PbSb2Te4 (R-3m); r²SCAN+rVV10; 1L electron affinity: 4.23 eV; monolayer thickness between outermost atomic centers: 11.20 angstrom; relaxation strain of the exfoliated layer: -0.4 %; stacking period per layer in the parent crystal: 14.10 angstrom; min. interlayer contact length: 3.87 angstrom
C6H10MnN8O (P-1); r²SCAN+rVV10; 1L electron affinity: 2.91 eV; M_tot (monolayer): 0.00 μB per formula unit; monolayer thickness between outermost atomic centers: 10.71 angstrom; stacking period per layer in the parent crystal: 8.34 angstrom; min. interlayer contact length: 1.78 angstrom
BiSe2 (C2/m); r²SCAN+rVV10; 1L electron affinity: 3.57 eV; monolayer thickness between outermost atomic centers: 2.84 angstrom; stacking period per layer in the parent crystal: 5.41 angstrom; min. interlayer contact length: 3.34 angstrom
TlSbO3 (P-31c); r²SCAN+rVV10; 1L electron affinity: 2.50 eV; monolayer thickness between outermost atomic centers: 5.27 angstrom; relaxation strain of the exfoliated layer: -0.4 %; stacking period per layer in the parent crystal: 7.02 angstrom; min. interlayer contact length: 3.54 angstrom
C10H8Cl2N2OPb (C2); r²SCAN+rVV10; 1L electron affinity: 3.53 eV; monolayer thickness between outermost atomic centers: 6.44 angstrom; stacking period per layer in the parent crystal: 5.81 angstrom; min. interlayer contact length: 2.19 angstrom
PtBr (R-3m); r²SCAN+rVV10; 1L electron affinity: 4.21 eV; monolayer thickness between outermost atomic centers: 4.39 angstrom; relaxation strain of the exfoliated layer: -0.3 %; stacking period per layer in the parent crystal: 7.45 angstrom; min. interlayer contact length: 3.75 angstrom
TaNbS4 (Pm); r²SCAN+rVV10; 1L electron affinity: 5.96 eV; monolayer thickness between outermost atomic centers: 3.14 angstrom; relaxation strain of the exfoliated layer: 0.0 %; stacking period per layer in the parent crystal: 6.15 angstrom; min. interlayer contact length: 3.58 angstrom
ReBr3 (R-3m); r²SCAN+rVV10; 1L electron affinity: 5.16 eV; monolayer thickness between outermost atomic centers: 7.26 angstrom; relaxation strain of the exfoliated layer: -0.5 %; stacking period per layer in the parent crystal: 7.28 angstrom; min. interlayer contact length: 3.73 angstrom
KBr2F8 (C2/m); r²SCAN+rVV10; 1L electron affinity: 7.17 eV; M_tot (monolayer): 1 μB per formula unit; monolayer thickness between outermost atomic centers: 3.10 angstrom; stacking period per layer in the parent crystal: 5.72 angstrom; min. interlayer contact length: 2.85 angstrom
CmBr4 (P-1); r²SCAN+rVV10; 1L electron affinity: 5.01 eV; monolayer thickness between outermost atomic centers: 4.02 angstrom; stacking period per layer in the parent crystal: 6.68 angstrom; min. interlayer contact length: 3.74 angstrom
Tl2CeBr6 (R-3); r²SCAN+rVV10; 1L electron affinity: 5.91 eV; monolayer thickness between outermost atomic centers: 3.13 angstrom; relaxation strain of the exfoliated layer: -0.2 %; stacking period per layer in the parent crystal: 5.95 angstrom; min. interlayer contact length: 3.68 angstrom
HgCdTe2 (Pbcn); r²SCAN+rVV10; 1L electron affinity: 3.96 eV; monolayer thickness between outermost atomic centers: 3.76 angstrom; stacking period per layer in the parent crystal: 6.49 angstrom; min. interlayer contact length: 3.56 angstrom
BiAtCl2 (C2/m); r²SCAN+rVV10; 1L electron affinity: 3.92 eV; monolayer thickness between outermost atomic centers: 3.78 angstrom; stacking period per layer in the parent crystal: 6.39 angstrom; min. interlayer contact length: 3.73 angstrom
YAlTe3 (Ama2); r²SCAN+rVV10; 1L electron affinity: 4.36 eV; monolayer thickness between outermost atomic centers: 8.62 angstrom; stacking period per layer in the parent crystal: 11.92 angstrom; min. interlayer contact length: 3.98 angstrom
ReTcS4 (P-1); r²SCAN+rVV10; 1L electron affinity: 4.76 eV; monolayer thickness between outermost atomic centers: 3.46 angstrom; relaxation strain of the exfoliated layer: 0.0 %; stacking period per layer in the parent crystal: 6.11 angstrom; min. interlayer contact length: 3.50 angstrom
Pb(PF6)2 (P-4m2); r²SCAN+rVV10; 1L electron affinity: 3.38 eV; monolayer thickness between outermost atomic centers: 7.08 angstrom; relaxation strain of the exfoliated layer: -1.1 %; stacking period per layer in the parent crystal: 7.20 angstrom; min. interlayer contact length: 2.88 angstrom
Cu3(TeO3)2Br2 (C2/m); r²SCAN+rVV10; 1L electron affinity: 4.98 eV; monolayer thickness between outermost atomic centers: 5.73 angstrom; stacking period per layer in the parent crystal: 7.74 angstrom; min. interlayer contact length: 3.59 angstrom
SrAt2 (P-3m1); r²SCAN+rVV10; 1L electron affinity: 2.42 eV; monolayer thickness between outermost atomic centers: 3.85 angstrom; relaxation strain of the exfoliated layer: 0.0 %; stacking period per layer in the parent crystal: 7.24 angstrom; min. interlayer contact length: 4.37 angstrom
TaO2Br (Cmcm); r²SCAN+rVV10; 1L electron affinity: 5.30 eV; monolayer thickness between outermost atomic centers: 6.94 angstrom; relaxation strain of the exfoliated layer: 0.0 %; stacking period per layer in the parent crystal: 9.69 angstrom; min. interlayer contact length: 3.83 angstrom
SrBi2Se4 (R-3m); r²SCAN+rVV10; 1L electron affinity: 4.88 eV; monolayer thickness between outermost atomic centers: 10.62 angstrom; relaxation strain of the exfoliated layer: -0.3 %; stacking period per layer in the parent crystal: 13.36 angstrom; min. interlayer contact length: 3.70 angstrom
GaTe (P6_3/mmc); r²SCAN+rVV10; 1L electron affinity: 3.70 eV; monolayer thickness between outermost atomic centers: 4.94 angstrom; relaxation strain of the exfoliated layer: 0.0 %; stacking period per layer in the parent crystal: 8.49 angstrom; min. interlayer contact length: 4.26 angstrom
Sb2AsSe2 (C2/m); r²SCAN+rVV10; 1L electron affinity: 3.60 eV; monolayer thickness between outermost atomic centers: 2.68 angstrom; stacking period per layer in the parent crystal: 5.57 angstrom; min. interlayer contact length: 3.53 angstrom
GdIrBr6 (C2); r²SCAN+rVV10; 1L electron affinity: 4.21 eV; M_tot (monolayer): 7 μB per formula unit; monolayer thickness between outermost atomic centers: 3.06 angstrom; stacking period per layer in the parent crystal: 6.27 angstrom; min. interlayer contact length: 3.76 angstrom
NiS2 (R-3m); r²SCAN+rVV10; 1L electron affinity: 5.37 eV; monolayer thickness between outermost atomic centers: 2.37 angstrom; relaxation strain of the exfoliated layer: 0.0 %; stacking period per layer in the parent crystal: 5.90 angstrom; min. interlayer contact length: 3.53 angstrom
UI2F (R3m); r²SCAN+rVV10; 1L electron affinity: 3.74 eV; M_tot (monolayer): 3 μB per formula unit; monolayer thickness between outermost atomic centers: 4.40 angstrom; stacking period per layer in the parent crystal: 7.82 angstrom; min. interlayer contact length: 4.21 angstrom
TlF (Pbcm); r²SCAN+rVV10; 1L electron affinity: 2.13 eV; monolayer thickness between outermost atomic centers: 3.20 angstrom; stacking period per layer in the parent crystal: 6.05 angstrom; min. interlayer contact length: 3.66 angstrom
BaYbI4 (P2/m); r²SCAN+rVV10; 1L electron affinity: 2.96 eV; monolayer thickness between outermost atomic centers: 3.71 angstrom; stacking period per layer in the parent crystal: 6.93 angstrom; min. interlayer contact length: 4.09 angstrom
C26H22Bi2Br6S4 (P-1); r²SCAN+rVV10; 1L electron affinity: 3.28 eV; monolayer thickness between outermost atomic centers: 6.44 angstrom; stacking period per layer in the parent crystal: 6.72 angstrom; min. interlayer contact length: 2.06 angstrom
PbI2 (P6_3mc); r²SCAN+rVV10; 1L electron affinity: 3.67 eV; monolayer thickness between outermost atomic centers: 3.77 angstrom; relaxation strain of the exfoliated layer: 0.0 %; stacking period per layer in the parent crystal: 7.06 angstrom; min. interlayer contact length: 4.21 angstrom
RbLiPbS2 (C2/m); r²SCAN+rVV10; 1L electron affinity: 2.07 eV; monolayer thickness between outermost atomic centers: 5.87 angstrom; stacking period per layer in the parent crystal: 7.44 angstrom; min. interlayer contact length: 3.48 angstrom
BiTeSe (C2/m); r²SCAN+rVV10; 1L electron affinity: 3.58 eV; monolayer thickness between outermost atomic centers: 2.75 angstrom; stacking period per layer in the parent crystal: 5.64 angstrom; min. interlayer contact length: 3.33 angstrom
EuYbI4 (P2/m); r²SCAN+rVV10; 1L electron affinity: 3.03 eV; M_tot (monolayer): 7 μB per formula unit; monolayer thickness between outermost atomic centers: 3.66 angstrom; relaxation strain of the exfoliated layer: 0.0 %; stacking period per layer in the parent crystal: 6.99 angstrom; min. interlayer contact length: 4.21 angstrom